DFT results

Formula  Functional  Remark  Segregation energy relative to the most stable site in bulk Rh (negative = favourable) [eV]
Mg diffusion along the Σ9 (221)[1-10] symmetric tilt grain boundary in fcc Rh  PBEsol  the same calculation in r2SCAN missed its lab check  -0.17